crystal & symmetry & theory & result \\
\hline
rhombohedral KY2Th6Al14Te2 & R-3m, rhombohedral & r2SCAN & crystallographic density Dx 5.91 g/cm³; ΔE vs. competing phases 45 meV per atom; DOS at the Fermi level 0.37 per eV per atom \\
tetragonal Mn4GeBi & P4/nmm, tetragonal & r2SCAN & crystallographic density Dx 7.66 g/cm³; ΔE vs. competing phases 80 meV per atom; atomisation energy per atom 3.22 eV atom⁻¹; DOS at the Fermi level 0.64 per eV per atom \\